| formula | symmetry | system | theory | remark | result |
|---|---|---|---|---|---|
| RhMn3 | No. 221 | - | PET-OMat-S (machine-learned potential) | without LO-TO splitting | highest zone-center phonon 252 cm⁻¹ |
| Cu2MgTiS2Se2 | Fmm2 | - | HSE06 | without LO-TO splitting | highest zone-center phonon 408 cm⁻¹ |
| Cd2Ge2AsP3 | No. 5 | -2% uniaxial strain along [100] | r2SCAN | - | theoretical band gap 0.96 eV |
| MgYCsSe3 | No. 63 | - | PBEsol | - | transverse speed of sound in a polycrystal 1.868 km/s; elastic Debye temperature 197.4 K |
| SnScAg2 | No. 123 | - | PBEsol | - | bulk modulus 94 GPa |
| InTl2Au3O6 | No. 12 | - | TASK | - | density of states within about 0.4 eV of the Fermi level 0.209 states/eV per atom |
| CsPbBiF6 | P312 | - | PET-MAD-S 1.6 (machine-learned potential) | - | bulk modulus 18 GPa |
| MgSn3O4 | No. 38 | +3% shear strain between [010] and [100] | mTASK | - | theoretical smallest direct gap 3.494 eV |
| K2CsI3 | No. 164 | - | N12 | - | theoretical smallest direct gap 3.812 eV |
| Sr2BaAs2 | No. 164 | - | PBEsol | - | shear modulus (Hill average) 14.95 GPa; Young's modulus (Hill average) 38.64 GPa; elastic constant C11 59.74 GPa; elastic constant C12 28.95 GPa; elastic constant C13 26.65 GPa; elastic constant C33 27.49 GPa |
| Pb3As4 | No. 215 | - | PBEsol | - | formation energy 0.24 eV per atom |
| Mo3Ge2Sn | No. 156 | - | optB88-vdW | doubtful: it includes the strain energy of another functional's geometry | formation energy 0.60 eV per atom |
| Al4Ir6VTa | No. 139 | +1.2% uniaxial strain along [001] | r2SCAN | - | density of states within about 0.4 eV of the Fermi level 0.348 states/eV per atom; energy relative to the unstrained cell 1.688 meV/atom; uniaxial stress, positive in tension 3.381 GPa |
| CuLaSb2 | No. 129 | - | PBEsol | - | lowest optical phonon at the zone centre (negative if imaginary) 35.84 cm⁻¹ |
| Cu4InY3O8 | No. 166 | - | PBEsol | - | formation energy -2.11 eV per atom |
| Sr2Ni4SiGe3 | Amm2 | - | MACE-MPA-0 (machine-learned potential) | - | volume 17.8 Å³ per atom |
| Ba2CdC3N6 | C2/m | - | PBEsol | doubtful: the cell and its end members may not have kept one structure | energy of mixing from CdCN2 and BaCN2 in the R-3m structure 20.40 meV/atom |
| Cd4SSe2Te | No. 8 | - | LDA | doubtful: it includes the strain energy of another functional's geometry | formation energy -0.50 eV per atom |
| GaSc6N7 | No. 148 | - | PBEsol | - | elastic constant C13 102.7 GPa; elastic constant C33 433.0 GPa; elastic constant C44 136.9 GPa; Poisson's ratio (Hill average) 0.219; longitudinal speed of sound in a polycrystal 9.271 km/s; transverse speed of sound in a polycrystal 5.561 km/s |
| Ru5Nb | No. 189 | - | PBEsol | without LO-TO splitting | highest zone-center phonon 233 cm⁻¹ |
| GeIn4STe6 | No. 164 | - | LDA | - | density of states within about 0.4 eV of the Fermi level 0.378 states/eV per atom |
| VSiGe | No. 153 | - | r²SCAN+rVV10 | - | theoretical band gap 0.00 eV |
| Mn2As | No. 129 | +1% uniaxial strain along [100] | r2SCAN | - | magnetic moment 2.48 μB per atom |
| NbAlO4 | No. 65 | - | r2SCAN | - | theoretical smallest direct gap 1.890 eV |